DFT results

formula & space group & case & method & remark & result & observed \\
\hline
CaPd$_4$Au$_3$ & #51 & - & r²SCAN & - & formation energy -0.36 eV/atom & - \\
κ-Hf$_9$W$_4$Co (10$\bar{1}$0) surface & - & - & r²SCAN & - & adsorption energy of H by r2SCAN -1.34 eV & - \\
ilmenite-type zinc metatitanate & #148 & $\mathrm{Ag_{i}}$ defect & r²SCAN, against HSE06's band edges & - & defect's donor level, below the conduction-band bottom 0.65 eV; defect's deepest level, from the nearer band edge 1.66 eV & - \\
Y$_4$Ti$_3$SnO$_{14}$ & #166 & - & r²SCAN & - & shear modulus 108 GPa; Young's modulus 274 GPa & - \\
LiScBr$_4$ & #13 & - & r²SCAN+rVV10 & - & exfoliation energy 11.8 meV/Å² & - \\
LaAgAl$_2$ (111) surface & #63 & - & r²SCAN & - & work function 3.76 eV & - \\
Pt$_2$Bi$_3$Se & #164 & - & r²SCAN+rVV10 & - & shear modulus 24 GPa; Young's modulus 64 GPa & - \\
Ho$_3$Tl & #221 & $\mathrm{V_{Tl}}^{0}$ defect, thallium-rich environment & r²SCAN & - & formation energy 3.59 eV & - \\
dicalcium cuprate & #71 & - & r²SCAN & - & density 4.28 g/cm³; energy above competing phases -7 meV/atom; cohesive energy 5.18 eV/atom & density 4.28 g/cm³ (single crystal, directly measured density) \\
Tb$_2$NiSi & #38 & - & r²SCAN & - & bulk modulus 79 GPa & - \\
VBe$_4$ & #139 & - & r²SCAN & - & shear modulus 94 GPa; Young's modulus 231 GPa & - \\
Nb4B3C2 & Cmcm & - & r²SCAN & - & shear modulus 208 GPa; Young's modulus 505 GPa & - \\
LaSnBi (111) surface & #129 & - & r²SCAN+rVV10 & - & surface energy 0.65 J/m2 & - \\
aluminium monotelluride & #194 & - & optB86b-vdW & - & volume 31.3 Å³/atom & - \\
Na$_3$AgSe$_2$ & #72 & - & DD-r²SCANH with spin-orbit coupling & - & excess of the least direct gap over the band gap by DD-r2SCANH 0.00 eV & - \\
mercuric tungstate (010) surface & #15 & - & r²SCAN & - & surface energy 0.44 J/m2 & - \\
Zr$_2$RuAl$_3$ & #194 & spin-paired calculation & r²SCAN & - & formation energy -0.68 eV/atom & - \\
Nd$_2$MgIr$_2$ & #127 & - & r²SCAN & 4f levels left out & computed band gap 0.00 eV & - \\
BaSr$_7$Cu$_{16}$Si$_8$Se$_{32}$ (121) surface & #23 & - & r²SCAN & - & surface energy 0.37 J/m2 & - \\
La$_5$RhBi$_2$ & #62 & - & r²SCAN+rVV10 & - & shear modulus 22 GPa; Young's modulus 58 GPa & - \\
MoS2 & P-6m2 & - & rev-vdW-DF2 & - & density 4.93 g/cm³; energy above competing phases -288 meV/atom & MoS2 (hexagonal, molybdenite, P63/mmc): density 5.06 g/cm³ (288 K) \\
Bi$_2$AsS$_2$ & #12 & - & HSE06 with spin-orbit coupling & - & computed band gap 0.13 eV & - \\
Ti$_2$NiAl & #139 & $\mathrm{O_{i}}$ defect & r²SCAN & - & binding energy of one added O atom 6.02 eV; volume that one added O atom takes up 2.4 Å³; change of the cell's net moment with one O atom added 0.13 μB & - \\
Ti$_{12}$Sn$_3$O$_{30}$(NO$_2$) & #5 & - & r²SCANh & - & volume 10.6 Å³/atom & - \\
Nb$_2$PdTe$_6$ & #12 & - & vdW-DF3-opt2 & - & density 7.52 g/cm³; energy above competing phases 30 meV/atom; states at Fermi level 0.44 per eV per atom & - \\
Rb3Pt2Hg7 & I4/mmm & - & r²SCAN+rVV10 & - & formation energy -0.24 eV/atom & - \\
C40 niobium disilicide (11$\bar{2}$1) surface & #180 & - & BEEF-vdW, on RPBE's structures & - & adsorption energy of O by BEEF-vdW -1.29 eV & - \\
Sr$_7$Cu$_8$SnO$_{16}$ & #5 & - & r²SCAN+U & - & computed band gap 0.00 eV & - \\
Gd3Zn11 & Immm & (012) surface & r²SCAN & - & surface energy 1.22 J/m2 & - \\
FeZn$_6$ & #225 & - & r²SCAN & - & volume 14.5 Å³/atom & - \\
PbY$_2$I$_2$ & #166 & - & r²SCAN+rVV10 & - & density 5.99 g/cm³; energy above competing phases -29 meV/atom; cohesive energy 4.20 eV/atom & - \\
AlGeSe$_3$ & #162 & - & r²SCAN+D4 & - & bulk modulus 34 GPa & - \\